According to r2SCAN meta-GGA, Sr4RhBi in C2/c, No. 15 has a V_zz(Rh) of -7.29 ×10²¹ V/m², a Rh quadrupolar asymmetry parameter η_Q of 0.77, a V_zz(Bi) of 17.7 ×10²¹ V/m², a Bi quadrupolar asymmetry parameter η_Q of 0.25, a magnitude of e²qQ/h at the Bi site of 181 MHz and a frequency of the uppermost Bi NQR line of 30.0 MHz.
At the r2SCAN meta-GGA level, Ba4Al3Si in Pmm2, No. 25 shows a V_zz(Si) of 1.97 ×10²¹ V/m² and a Si quadrupolar asymmetry parameter η_Q of 0.92.
At the r2SCAN meta-GGA level, MgIrPt2 in Cmmm shows a V_zz(Ir) of 11.3 ×10²¹ V/m² and an Ir quadrupolar asymmetry parameter η_Q of 0.16.
At the r2SCAN meta-GGA level, ZrAgAu in P-6m2, No. 187 shows a V_zz(Au) of 17.2 ×10²¹ V/m², an Au quadrupolar asymmetry parameter η_Q of 0.00, a magnitude of e²qQ/h at the Au site of 228 MHz and a frequency of the uppermost Au NQR line of 114 MHz.
At the r2SCAN meta-GGA level, Sc3Pt2Au3 in P-62m shows a V_zz(Pt) of 29.3 ×10²¹ V/m² and a Pt quadrupolar asymmetry parameter η_Q of 0.00.
At the r2SCAN meta-GGA level, Y2VPt3Si4 in P-4m2, No. 115 shows a V_zz(V) of 0.45 ×10²¹ V/m².
According to r2SCAN meta-GGA, BaPt2GaGe in P4/nmm, No. 129 has a V_zz(Ge) of -0.07 ×10²¹ V/m².
At the r2SCAN meta-GGA level, Ba2SrAu2 in P4/mbm shows a V_zz(Au) of -2.26 ×10²¹ V/m², an Au quadrupolar asymmetry parameter η_Q of 0.88, a magnitude of e²qQ/h at the Au site of 29.9 MHz and a frequency of the uppermost Au NQR line of 16.8 MHz.
According to r2SCAN+rVV10, Mg4HgI8 in C2/m, No. 12 has a V_zz(Hg) of -1.09 ×10²¹ V/m², a Hg quadrupolar asymmetry parameter η_Q of 0.47, a magnitude of e²qQ/h at the Hg site of 10.2 MHz and a frequency of the uppermost Hg NQR line of 5.28 MHz.
At the r2SCAN meta-GGA level, LaYPt4 in F-43m, No. 216 shows a V_zz(Pt) of -23.5 ×10²¹ V/m² and a Pt quadrupolar asymmetry parameter η_Q of 0.00.
According to r2SCAN meta-GGA, Pt3Sn in P63/mmc, No. 194 has a V_zz(Pt) of -6.91 ×10²¹ V/m² and a Pt quadrupolar asymmetry parameter η_Q of 0.80.
At the r2SCAN meta-GGA level, Sc4Pd5Pt4 in I4/m, No. 87 shows a V_zz(Pt) of 10.1 ×10²¹ V/m² and a Pt quadrupolar asymmetry parameter η_Q of 0.52.
According to r2SCAN meta-GGA, MgPtZn in Imma, No. 74 has a V_zz(Pt) of -29.4 ×10²¹ V/m² and a Pt quadrupolar asymmetry parameter η_Q of 0.17.
According to r2SCAN meta-GGA, Y6AuSe2S3 in C2/m, No. 12 has a V_zz(Au) of -3.88 ×10²¹ V/m², an Au quadrupolar asymmetry parameter η_Q of 0.28, a magnitude of e²qQ/h at the Au site of 51.3 MHz and a frequency of the uppermost Au NQR line of 26.0 MHz.
According to r2SCAN meta-GGA, Nb3Rh2Pt in P4/mmm, No. 123 has a V_zz(Pt) of -8.51 ×10²¹ V/m² and a Pt quadrupolar asymmetry parameter η_Q of 0.00.
At the r2SCAN meta-GGA level, WOs3 in P63/mmc, No. 194 shows a V_zz(Os) of -8.36 ×10²¹ V/m², an Os quadrupolar asymmetry parameter η_Q of 0.34, a magnitude of e²qQ/h at the Os site of 174 MHz and a frequency of the uppermost Os NQR line of 88.5 MHz.